Computed values

HCl-treated α-cristobalite SiO₂(101), 4.9 single silanols and 4.9 added HCl per nm², one impact of a neutral 25 eV Ar atom, perpendicular incidence, aimed 0.1 Å off the highest Si atom, path 1.42 Å from Cl (2.3 Å above the top) and 0.07 Å from H (0.8 Å above the top), substrate at 0 K / DFT-r2SCAN (remark: not checked against measurements; one trajectory, not a mean) / total-energy difference, final state (relaxed slab, departed species at rest) minus initial state (undisturbed slab, free projectile) 1.02 eV
Si(100)(2×1)-H, one H per dimer atom, with F substituted for H at 3.4 nm⁻², one impact of a neutral 25 eV Ar atom, normal incidence, b(F) = 1.44 Å and b(Si) = 1.75 Å, with F 1.5 Å above the top and Si at it, Ts = 0 K / DFT-r2SCAN (remark: not checked against measurements; one trajectory, not a mean) / total-energy difference, final state (relaxed slab, departed species at rest) minus initial state (undisturbed slab, free projectile) 2.13 eV
initially bare W(110), after adding 14.2 F per nm², one impact of a neutral 25 eV Ar atom, incident along the normal, aimed at a point 0.1 Å from the highest W atom, on a line that passes 1.27 Å from F 1.6 Å above the top and 1.48 Å from F 1.6 Å above the top, slab at 0 K / DFT-r2SCAN (remark: not checked against measurements; one trajectory, not a mean) / total-energy difference, final state (relaxed slab, departed species at rest) minus initial state (undisturbed slab, free projectile) 9.81 eV
bare amorphous Al2O3, one impact of a neutral 50 eV Ar atom, incident along the normal, on a line that passes 0.79 Å from O 0.6 Å below the top and 0.88 Å from Al 1.2 Å below the top, slab at 0 K / r²SCAN+rVV10 on r²SCAN geometries (remark: not checked against measurements; one trajectory, not a mean; a learned potential made the glass) / total-energy difference, final state (relaxed slab, departed species at rest) minus initial state (undisturbed slab, free projectile) 1.38 eV
TiN(100) surface without adsorbates, one impact of a neutral 5 eV F atom, 0 K slab, normal-incidence trajectory whose line lies 1.08 Å from N at the top and 1.12 Å from Ti 0.2 Å under the top / r²SCAN+rVV10 on r²SCAN geometries (remark: not checked against measurements; one trajectory, not a mean) / permanent energy change from the F impact (relaxed slab with the F and any ejected species at rest, vs. untouched slab and free projectile) -5.43 eV
clean Ge(100) (p(2×2), buckled dimers), one impact of a neutral 25 eV Ar atom, θi = 0°, b = 1.00 Å from Ge at −1.6 Å and 1.57 Å from Ge at −3.0 Å relative to the top, T_slab = 0 K / RPBE on r²SCAN geometries (remark: not checked against measurements; not converged with the k-mesh; one trajectory, not a mean) / total-energy difference, final state (relaxed slab, departed species at rest) minus initial state (undisturbed slab, free projectile) 3.37 eV
rearranged form of bare β-Si3N4(0001), one impact of a neutral 50 eV Ar atom, incident along the normal, on a line that passes 0.67 Å from N 0.5 Å below the top and 1.64 Å from Si 0.9 Å below the top, slab at 0 K / PBEsol on r²SCAN geometries (remark: not checked against measurements; one trajectory, not a mean) / total-energy difference, final state (relaxed slab, departed species at rest) minus initial state (undisturbed slab, free projectile) 4.41 eV
single layer of WSe₂, one impact of a neutral 50 eV Ar atom, 0 K slab, normal-incidence trajectory whose line lies 1.12 Å from Se at the top and 1.16 Å from W 1.7 Å under the top / DFT-r2SCAN (remark: not checked against measurements; a longer run might end differently; one trajectory, not a mean) / total-energy difference, final state (relaxed slab, departed species at rest) minus initial state (undisturbed slab, free projectile) 15.28 eV